Task: estimate the r²SCAN+D3(BJ) result for C4H9NO4Se (Pc, monoclinic).
Answer: directional harmonic mean hole mass ⟨1/mh*⟩⁻¹ 2.260 m₀

Q: What does r²SCAN+rVV10 give for C8H12S4 (P-1) (at 1.5 GPa)?
A: The directional harmonic mean hole mass ⟨1/mh*⟩⁻¹ is 2.000 m₀.

Task: estimate the r²SCAN result for Sr2BiTaO6 (Fm-3m, cubic) (lattice fixed to that of Ba2BiTaO6).
Answer: directional harmonic mean hole mass ⟨1/mh*⟩⁻¹ 0.355 m₀

Task: estimate the PBEsol result for InSeO3Cl (P2_1/m, monoclinic) (remark: doubtful).
Answer: directional harmonic mean hole mass ⟨1/mh*⟩⁻¹ 3.644 m₀

Q: What does r²SCAN give for MgHfTiO5 (Cmc2_1, orthorhombic)?
A: The directional harmonic mean hole mass ⟨1/mh*⟩⁻¹ is 1.091 m₀.

Q: What does revTPSS give for CaSbAsO6 (P312, trigonal) (remark: doubtful)?
A: The directional harmonic mean hole mass ⟨1/mh*⟩⁻¹ is 3.732 m₀.

Q: What does vdW-DF2 give for C18H12N4 (P-1) (+1.5% biaxial strain in the (001) plane) (remark: doubtful)?
A: The directional harmonic mean hole mass ⟨1/mh*⟩⁻¹ is 1.052 m₀.

Task: estimate the PBEsol result for LuAgSe2 (P-42_1m, tetragonal).
Answer: directional harmonic mean hole mass ⟨1/mh*⟩⁻¹ 0.465 m₀, G_VRH 31.05 GPa, Young's modulus (Voigt–Reuss–Hill average) 79.87 GPa, elastic modulus C11 97.81 GPa and elastic modulus C12 45.38 GPa

Q: What does r²SCAN+D3(BJ) give for HfSn4Se10 (P-3m1, trigonal) (biaxially strained by +1.5% in the (0001) plane)?
A: The directional harmonic mean hole mass ⟨1/mh*⟩⁻¹ is 0.704 m₀, the E_strained − E_unstrained is 4.656 meV atom⁻¹ and the mean in-plane normal stress in the tension-positive convention is 1.901 GPa.

Task: estimate the PBEsol result for Cs4BeAs2 (R-3m, rhombohedral).
Answer: directional harmonic mean hole mass ⟨1/mh*⟩⁻¹ 1.059 m₀

Task: estimate the SG4 result for AgZnPS2O2 (C2, monoclinic).
Answer: directional harmonic mean hole mass ⟨1/mh*⟩⁻¹ 0.998 m₀

As measured, unstrained Se (trigonal, P3121) has a hole mass of 1.4 m_e (density-of-states).
Task: estimate the r²SCAN+D3(BJ) result for trigonal selenium (P3_121, trigonal) (shear strain of +1.5% between the [11-20] and [0001] directions) (remark: doubtful: it relaxed to a cell whose proportions differ from the given one's by over 8%).
Answer: directional harmonic mean hole mass ⟨1/mh*⟩⁻¹ 0.359 m₀, median energy of optical transitions 3.393 eV, E_strained − E_unstrained 0.425 meV atom⁻¹ and shear stress 0.328 GPa

Q: What does r²SCAN+rVV10 give for tetragonal lead(II) oxide (under uniaxial strain of +2% in the [100] direction, other dimensions fixed) (remark: doubtful)?
A: The directional harmonic mean hole mass ⟨1/mh*⟩⁻¹ is 2.228 m₀.

Q: What does TASK give for Cs2AuAs (Cmcm, orthorhombic)?
A: The directional harmonic mean hole mass ⟨1/mh*⟩⁻¹ is 1.249 m₀.

Task: estimate the rVV10 result for C16H6S6 (C2/c, monoclinic).
Answer: directional harmonic mean hole mass ⟨1/mh*⟩⁻¹ 1.264 m₀

Q: What does mBEEF give for CS14 (R-3m, rhombohedral)?
A: The directional harmonic mean hole mass ⟨1/mh*⟩⁻¹ is 2.754 m₀.